BeCdSi<sub>2</sub>As<sub>4</sub> in I-4, -0.75% uniaxial strain parallel to [001] by GGA-PBEsol -> minimum optical phonon frequency ω<sub>min</sub> at the Γ point (imaginary modes negative) 70.24 cm-1
2H-YCuO<sub>2</sub>, +1.6% biaxial strain parallel to (10-10) by HSE -> calculated band gap E<sub>g</sub> 3.99 eV; vs lab value: unstrained YCuO2 (phase not stated): optical gap 3.5 eV
Hf<sub>2</sub>Zr<sub>2</sub>N<sub>3</sub> in I4/mmm, in the Hf<sub>2</sub>Nb<sub>2</sub>N<sub>3</sub> lattice by HSE -> calculated band gap E<sub>g</sub> 0.00 eV
rhombohedral KNbO<sub>3</sub>, +1.6% biaxial strain parallel to (11-20) by r²SCAN -> unit-cell parameter c 7.097 Å, density 4.492 g/cc, mean nearest-neighbour distance 2.060 Å, shortest K–X distance (X in the first shell) 2.767 Å, distance from K to its farthest first-shell neighbor 2.986 Å, strain perpendicular to the (11-20) plane -0.924 %; vs lab value: unstrained KNbO3 (orthorhombic, Amm2): density 4.617 g/cm³
In5Ga3N8 in Cm by r²SCAN -> mean nearest-neighbour (NN) distance of gallium for a coordination number of 4 1.986 Å
ZnN6 in P21/c, -1% biaxial strain in the (001) plane by rVV10 -> volume per atom 13.8 Å^3/atom
RbCsSe in P4/nmm by PET-OMat-S (machine-learned potential) -> volume per atom 45.5 Å^3/atom
Mn<sub>2</sub>FePd in Pmm2, pressurized to 4 GPa by WC -> spin polarization around the Fermi energy -56.76 %, largest local spin magnetic moment μ<sub>spin</sub> 3.360 μB
PtTeCl<sub>2</sub> in P-1 by rVV10 -> volume per atom 24.9 Å^3/atom
In<sub>5</sub>B<sub>2</sub>PSb<sub>6</sub> in R3m by BEEF-vdW -> calculated band gap E<sub>g</sub> 0.00 eV
rock-salt InP in Fm-3m, +0.5% biaxial strain in the (110) plane by TASK -> density of electronic states g(E) within roughly 0.2 eV on either side of the Fermi level 0.466 states/eV per atom, mean Fermi velocity ⟨v<sub>F</sub>⟩ 6.840 10⁵ m/s
BaHfSb2O8 in C2/m by r2SCAN+D3(BJ) -> calculated band gap E<sub>g</sub> 3.19 eV
In<sub>2</sub>NAs in P3m1, -3% biaxial strain parallel to (10-10) by HSE -> calculated band gap E<sub>g</sub> 0.00 eV
C4O6 in P21/c, at 2 GPa by r2SCAN+D3(BJ) -> distance from O to its farthest first-shell neighbor 1.385 Å, ΔV/V -9.219 %
BaAlGaSiSe<sub>6</sub> in P1 by PET-OMat-S (machine-learned potential) -> Debye characteristic temperature from elastic data 188.7 K
Rb<sub>4</sub>HCl<sub>3</sub> in Cmmm, pressurized to 6 GPa by r2SCAN+D3(BJ)-ATM -> one-third of the trace of the high-frequency dielectric tensor 2.565, static refractive index n(0) averaged over directions 1.601
PdCd in Pnma by GGA-PBEsol -> density of electronic states g(E) within roughly 0.2 eV on either side of the Fermi level 0.408 states/eV per atom
Al<sub>4</sub>PAs<sub>3</sub> in R3m by r²SCAN -> ΔH<sub>f</sub> -0.65 eV/atom
Ti<sub>6</sub>Al<sub>2</sub>P in P-62m by r²SCAN -> phonon resistivity ρ<sub>ph</sub> perpendicular to c at T = 300 K 117.2 μΩ·cm, ρ<sub>ph</sub>(300 K) along c 15.26 μΩ·cm, λ<sub>ep</sub> 0.253, average distance an electron travels between collisions at 300 K 5.129 nm
A15 V<sub>3</sub>Rh by LAK (remark: doubtful: the average over energy may be far from the value at the Fermi level itself, and can even change the other way) -> density of electronic states g(E) within roughly 0.2 eV on either side of the Fermi level 0.608 states/eV per atom
YGa3Al2N6 in P-4m2 by r²SCAN -> conduction-band effective mass 0.29 m_0
GeF<sub>4</sub> in I-43m, pressurized to 6 GPa by PET-OMat-S+D3(BJ) (machine-learned potential) -> volume per atom 12.8 Å^3/atom
BaSrInRh3O8 in R3m by r²SCAN -> calculated band gap E<sub>g</sub> 1.62 eV
Nb<sub>3</sub>V<sub>2</sub>CN<sub>4</sub> in P3m1 by HSE -> calculated band gap E<sub>g</sub> 0.00 eV